[r2SCAN+rVV10] Rh(110) (Fm-3m)/Cu3VS4(110) (P-43m): shortest distance across = 2.15 Å, interface dipole = -0.946 eV
[r2SCAN+rVV10] Zn(0001) (P6_3/mmc)/FeSe2(010) (Pnnm), coincidence cell 2: shortest distance across = 2.49 Å, interface dipole = -0.607 eV
[r2SCAN+rVV10] Cmcm LaRh(010) on Fm-3m SrO(100): shortest distance across = 2.22 Å, interface dipole = 2.19 eV
[r2SCAN+rVV10] ZrO2(210) (Pca2_1)/GeO2(10-10) (P3_121): shortest distance across = 1.77 Å, interface dipole = -2.88 eV